HSE gives a nickel-for-gallium substitution in alpha-gallium mononitride (charge -1, spin 1, about C1 symmetry, nucleus: Ni with 4 N at 2.01 to 2.03 Å, part of the defect and with the most spin) (remark: transition-metal guests' couplings missed their lab check; the orbital term is left out, and may be large) a ⁶¹Ni anisotropic hyperfine interaction constant b (A∥ = a + 2b) of 12.8 MHz.
ωB97M-V/SMD//B3LYP-D4 with 12 explicit outer waters predicts that [Ru(NH2OH)(H2O)5]³⁺(aq) ⇌ [Ru(NH2OH)(OH)(H2O)4]²⁺(aq) + H⁺(aq) (ligand, in any protonation state: hydroxylamine) (remark: this method missed its lab check; the method's mean absolute error on like measurements is 1.6 log units; a structure keeps a stray imaginary mode) has a dissociation constant (pKa, 25 °C) of -0.8 and a ΔrG° at 25 °C of -4.4 kJ/mol.
transition-state theory on r²SCAN+rVV10 predicts that Mo(CO)6 adsorbed on a full inhibitor layer of pyridine (bound by pyridine → pyridine*; 0.9 per nm²) on amorphous Al2O3 with 7.2 OH per nm² (1.11 nm² cell) (remark: not checked against measurements; one patch of a glass that a learned potential made; the slab has a lower form; with estimated vibrations) has an Arrhenius Ea for molecular desorption at 250 °C of 0.78 eV, a base-10 logarithm of the Arrhenius A factor for non-dissociative desorption in s⁻¹ at 250 °C of 16.4, a common logarithm of k_des in s⁻¹ for the molecularly adsorbed species leaving intact at 150 °C of 7.2, a common logarithm of k_des in s⁻¹ for the molecularly adsorbed species leaving intact at 250 °C of 9.0 and a common logarithm of k_des in s⁻¹ for the molecularly adsorbed species leaving intact at 350 °C of 10.1.
r²SCAN predicts that the antiphase boundary on (0 0 1) with displacement vector 1/2[1 -1 0] in L12 Al3Lu (remark: not checked against measurements) has an antiphase boundary (APB) energy of 0.432 J m⁻².
ωB97M-V//r²SCAN+rVV10 predicts that the etch step (*Ge)(*Si)(*SiH)SiH + H2O2(g) → (*Ge)(*SiH)SiH(OH) + *Si(OH) (H2O2 breaking the Si-Si back bond; Ge in place of one of the site's Si neighbours) on Si(100) 2×1 with both atoms of every dimer bearing one H (1.18 nm² cell) (remark: not checked against measurements) has an initial-state adsorption energy E_ads (negative values indicate binding) of -0.30 eV and a reaction energy relative to the separated reactants of -4.30 eV.
ωB97M-V without VV10//ωB97X-D3(BJ) gives gaseous SeMe(iPr) (name: isopropyl(methyl)selenium) a molecular dipole moment of 1.50 D.
r²SCAN on r²SCAN+rVV10 geometries predicts that a proton bound to O at the 180° domain wall on (010) in polar orthorhombic (Pca21) HfO2 (with the tetragonal pattern kept and the polar layers in register, charge +1, defect at (0.25, 0.25, 0.25) of the non-polar parent's cell, 4-fold O site, one defect per 53 Å² of wall, wall moving with oxygen staying in its cation tetrahedron) (remark: not checked against measurements) has a clean-wall barrier for an equal wall area of 0.282 eV.
ωB97M-V//ωB97X-D3(BJ) gives the gas-phase dissociative electron attachment e⁻ + n-Si4H10 → SiH3SiH2SiH2SiH2⁻ + H (parent molecule: tetrasilane) (remark: not checked against measurements) a thermochemical onset at 0 K of 1.61 eV.
rev-vdW-DF2 gives F loss from SiF2CH3* to give SiFCH3* and F* on the Si-terminated (10-11) facet of hexagonal-phase MoSi2 (remark: not checked against measurements) a ΔE_rxn (species adsorbed separately) of -0.20 eV.
r²SCAN on r²SCAN+rVV10 geometries gives a Cl atom (in Cl4H2NSi2; bonded to Si; Cl-Si 2.05 Å; one of 3 alike) of the adsorbed product of the step N-Si(SiCl3)Cl2* + NH3 → N-Si(SiCl3)Cl(NH2)* + HCl (earlier: Si2Cl6 binds at N-H and loses Cl as HCl; SiCl3 = trichlorosilyl) on (0001) face of beta-Si3N4 bearing 6.0 NH2 and 6.0 NH species per square nanometre (coverage 0.67 per nm²) (remark: the product may have lower forms) a Bader effective charge of chlorine in the ground state of -0.75 e, a QTAIM charge of Cl in the presence of the core hole, including the hole's charge of 0.00 e, a Bader electrons gained by the adsorbate upon core-hole creation (overestimates the charge transfer) of 0.09 and a max–min spread in initial-state Cl 2p3/2 chemical shifts among like atoms of 0.16 eV.
GGA-PBEsol predicts that 4-atom Ru nucleus on a Mo(110) substrate (unreacted with the surface) (remark: the same calculation in r2SCAN+rVV10 missed its lab check) has an energy of the heaped or upright form less the flat-lying form of 2.62 eV.
r²SCAN-D4//ωB97X-D3(BJ) predicts that the gas-phase dissociative electron attachment e⁻ + CoCp(CO)2 → Co(CO)2⁻ + Cp (remark: not checked against measurements; the double hybrid and the other functionals disagree; a ground state's spin is unsure) has a thermochemical onset at 0 K of 2.74 eV.